DFT results

Crystal	Space group	System	Functional	Remark	Highest-frequency Γ mode without LO–TO splitting [cm-1]
ZnCd₅S₄Te₂	P1, No. 1	-	GGA-PBEsol	without LO-TO splitting	289
Hg₃CdSe₄	R3m, No. 160	in the unit cell of Hg₃ZnSe₄	r²SCAN	without LO-TO splitting	200
CaCu₄P₂	R3̄m, No. 166	biaxially strained by +1% in the (0001) plane, cell otherwise fixed	GGA-PBEsol	without LO-TO splitting	291
Be₂Cd₂STe₃	P4̄m2, No. 115	-	r²SCAN	without LO-TO splitting	469
CsPbBr₃	Cmcm, No. 63	biaxially strained by +3.6% in the (010) plane	r²SCAN	without LO-TO splitting	132
Cd₂OSe	P3m1, No. 156	under 1 GPa	PET-MAD-S 1.6 (machine-learned potential)	without LO-TO splitting	425
Mo₂IrZn	P4/mmm, No. 123	-	SevenNet-0 (machine-learned potential)	without LO-TO splitting	184
Mg₄Mn₄Si₃Ge	I4mm, No. 107	+1.5% axial strain in the [110] direction	PET-OMat-S (machine-learned potential)	not the ground state; without LO-TO splitting	357